At the r2SCAN level, hexagonal Mg2TiO3 (No. 194) shows a modulus of rigidity (G) of 158 GPa and a Young's modulus of elasticity of 373 GPa. At the PBE level, a tetragonal TlCu2Se2(001) slab (No. 139) (another cut) shows a surface energy per unit area of 0.26 J m⁻². According to r2SCAN, a monoclinic Pt5Si2(100) slab (No. 15) has a surface energy per unit area of 1.57 J m⁻². At the r2SCAN+rVV10 level, LaInI (R-3m) shows a ΔH_f of -1.21 eV per atom. According to r2SCAN, hydrogen at an interstitial site (H(i)) in tetragonal Dy2MgPd2 (No. 127) (remark: 4f moments left out) has a binding energy (BE) of one additional H atom of 0.59 eV, a relaxation volume Ω_rel of an interstitial hydrogen atom of -1.0 Å^3 and a H-induced change in net cell magnetic moment (one atom added) of 0.00 μB. According to r2SCAN, Cr3Si-type Nb3Os has a ΔH_f of -0.31 eV per atom. At the HSE06 level, tetragonal Pb2ZnSi2O7 (No. 113) shows a computed E_g of 4.05 eV. According to r2SCAN+rVV10, rhombohedral BaInSiH (No. 160) has a crystallographic density D_x of 4.90 g cm⁻³, an E_compound − E_competing phases of 46 meV per atom, a crystal binding energy relative to isolated atoms of 3.46 eV per atom and a total density of states (TDOS) at E_F of 0.02 per eV per atom. According to r2SCAN, cubic TlZnF3 (No. 221) has an atomic volume of 14.0 Å^3/atom. According to VASP (PBEsol with hybrid band edges), zinc-doped GaP with a dopant concentration of 10^18.3 cm⁻³, annealed at 475 °C after growth at 475 °C, an anion share of 0.33 and a hydrogen partial pressure of 10^−1 bar has a log10 of the free hole concentration p in cm⁻³ of 17.60, a base-10 logarithm of the equilibrium solubility in cm⁻³ of 17.61 and a supersaturation in energy terms of 0.0926 eV. At the PBE level, H2N–Si–S–Si(O)–OH dimers at +1% strain shows a strain and crowding energy E_strain+crowding of 0.70 eV per dimer and an ionization energy of 4.40 eV. According to VASP (RPBE), the Pt/Os(0001) overlayer system at 285 °C with −2% applied strain has a d-band center ε_d of -2.60 eV, an E_exch with layer 2 (minimum) of 0.64 eV, an adsorption energy of CO of -1.14 eV and a M–CO stretching frequency of atop CO of 480 cm-1. At the r2SCAN level, ilmenite AgSbO3 (R-3) shows a crystallographic density D_x of 6.67 g cm⁻³, an E_compound − E_competing phases of 19 meV per atom and a crystal binding energy relative to isolated atoms of 3.92 eV per atom. At the r2SCAN+rVV10 level, a monoclinic TlAlI4(10-1) slab (No. 11) shows a depth of the valence band maximum below the vacuum level in semilocal DFT of 6.38 eV and an electron affinity E_ea calculated with a semilocal XC functional of 3.21 eV. At the RPBE level, a hexagonal Pt2Ga2Sn(0001) slab (No. 194) shows a DFT-RPBE adsorption energy E_ads of C of 4.40 eV, a ΔE_ads(CH3) at the RPBE level of 0.94 eV and a DFT-RPBE adsorption energy of atomic carbon minus that of CH3 of 3.46 eV. At the r2SCAN+D4 level, monoclinic yttrium chloride (YCl3) (No. 12) shows a ΔH_f of -2.67 eV per atom. Measurements on it find a formation enthalpy of -935.9 kJ/mol, or -2.425 eV/atom (298 K). At the r2SCAN level, trigonal tungsten triboride (WB3) (No. 164) shows a computed E_g of 0.00 eV. At the r2SCAN level, ScIr4In4 (P-3m1) shows a ΔH_f of -0.45 eV per atom. According to HSE06, monoclinic K2SiTe3 (No. 12) has a computed minimum direct band gap of 1.65 eV. At the rev-vdW-DF2 level, rhombohedral CsSbO3 (No. 148) shows an atomic volume of 19.0 Å^3/atom. At the r2SCAN+rVV10 level, a trigonal ReSiN3(0001) slab (No. 164) shows a surface energy per unit area of 0.22 J m⁻². According to r2SCAN, tetragonal BaCa(NO3)4 (No. 82) has a total magnetic moment per atom of 0.00 Bohr magnetons per atom. At the r2SCAN level, TlVO3·H2O (P21) shows a ΔH_f of -1.67 eV per atom. At the r2SCAN level, tetragonal Sb(PO4)F2 (No. 85) shows a total magnetic moment per atom of 0.00 Bohr magnetons per atom. At the HSE06 level, TlF (P4/nmm) shows a computed E_g of 3.61 eV. According to r2SCAN, hexagonal Ag5Au3Sn4O12 (No. 189) has a ΔH_f of -0.95 eV per atom. According to r2SCAN, orthorhombic CaAl2ThO6 (No. 26) has a ΔH_f of -3.55 eV per atom. According to r2SCAN+rVV10, monoclinic AsPSe3 (No. 14) has a crystallographic density D_x of 4.43 g cm⁻³, an E_compound − E_competing phases of -2 meV per atom and a crystal binding energy relative to isolated atoms of 3.05 eV per atom. According to r2SCAN+rVV10, hexagonal CsLa3Sb2Te2 (No. 194) has a ΔH_f of -1.63 eV per atom. According to r2SCAN, Ru2FeSi (Fm-3m) has a total magnetic moment per atom of 1.02 Bohr magnetons per atom. According to VASP (PBEsol), MoTe2 containing 10^15.8 Sb atoms/cm³, grown at 800 °C and anion richness 0.4 (0 = anion-poor, 1 = anion-rich) (remark: an upper limit) has a common logarithm of the compensating charge per cubic centimetre of 12. According to r2SCAN, NaAlH4 (I41/a) has a total magnetic moment per atom of 0.00 Bohr magnetons per atom.